formula, space group, system, theory, density of states within about 0.4 eV of the Fermi level [states/eV per atom], spin polarisation near the Fermi level [%], net spin moment of the cell [μB], largest spin moment on one atom [μB]
Fe₅Co, P-3m1, "substitutional zinc on the cobalt site (Zn_Co), doped with 25% zinc", optB88-vdW, 1.527, -30.49, 53.74, 2.472